Simulation summary

r²SCAN+U gives ZnNiO₂ (R3̄m, No. 166) a mean spins with what they induce (Ni) of 2 μB. r2SCAN gives CaMnOSe (Cmc2₁, No. 36) a mean spins with what they induce (Mn) of 5 μB. r²SCAN+U gives BaVMo2O8 (P-3m1) a mean spins with what they induce (V) of 3 μB. r2SCAN predicts that Y₂TiTe₄ (C2/m, No. 12) has a mean spins with what they induce (Ti) of 1.79 μB. r2SCAN gives VNiZn (Pmmn) (remark: With all its spins parallel, the crystal lies 2.3 meV per spin above this order in r2SCAN, which is far less than in the model. So its spins don't follow the model, and none of these values can be relied on) a mean spins with what they induce (V) of 0.62 μB. r²SCAN+rVV10 gives Ni(ClO₄)₂ (R3̄, No. 148) a mean spins with what they induce (Ni) of 2 μB. r2SCAN gives Ag₂CoV₂S₆ (C2/m, No. 12) a mean spins with what they induce (V) of 1.5 μB. r2SCAN predicts that SrNbV₂O₈ (P3̄m1, No. 164) has a mean spins with what they induce (Nb) of 0.47 μB and a mean spins with what they induce (V) of 0.26 μB. r2SCAN gives Fe₂VS₃ (P2₁/m, No. 11) a mean spins with what they induce (V) of 1.82 μB. r²SCAN+U+rVV10 gives Ca₃MnI₈ (R3̄m, No. 166) a mean spins with what they induce (Mn) of 5 μB. r2SCAN gives CaRu2O6 (Pnma) a mean spins with what they induce (Ru) of 2.33 μB. r2SCAN predicts that HfCrSi (Pnma) has a mean spins with what they induce (Cr) of 2.31 μB. r²SCAN+U predicts that Sr₂MnNbO₆ (C2/c, No. 15) has a mean spins with what they induce (Mn) of 4 μB. r2SCAN gives La₂MgAlO₆ (R3̄, No. 148) a mean spins with what they induce (O) of 0.17 μB. r²SCAN+U predicts that Cs₄Rb₂ZnFeO₅ (Cm, No. 8) has a mean spins with what they induce (Fe) of 4 μB. r2SCAN predicts that Ta2Ni3Ge (P63/mmc) has a mean spins with what they induce (Ta) of 0.67 μB and a mean spins with what they induce (Ni) of 0.55 μB.